First-principles data

According to DFT (LDA), Pd4AuAgSn4 (space group #6) has a ΔHf of -0.40 eV/atom.

According to DFT (PBE), MgO (space group R-3m) has a ΔHf of -2.67 eV/atom. In experiments on MgO (Fm-3m), the formation enthalpy is -601.7 kJ/mol (298 K, coarse-crystalline).